{"formula": "amorphous Al2O3 with 7.2 OH/nm²", "case": "reaction O-H* + Mo(MeCp)(CO)2(NO) → O-Mo(CO)2(NO)* + MeCpH (Mo(MeCp)(CO)2(NO) = dicarbonyl(methylcyclopentadienyl)(nitrosyl)molybdenum) at a full inhibitor layer of (dimethylamino)trimethylsilane (bound by SiMe3(NMe2) + H* → SiC3H9* + C2H7N; 2.7 per nm²), less one molecule per cell,, 1.11 nm² slab cell, gas phase at 10 Pa", "xc": "transition-state theory on optB88-vdW//r2SCAN+rVV10", "remark": "not checked against measurements; an unconfirmed saddle; one patch of a glass that a learned potential made; the slab has a lower form; with estimated vibrations", "common logarithm of the net per-site reaction rate in s⁻¹ at 150 °C, competition from other reactions ignored": -8.2, "common logarithm of the net per-site reaction rate in s⁻¹ at 250 °C, competition from other reactions ignored": -7.0, "common logarithm of the net per-site reaction rate in s⁻¹ at 350 °C, competition from other reactions ignored": -6.2}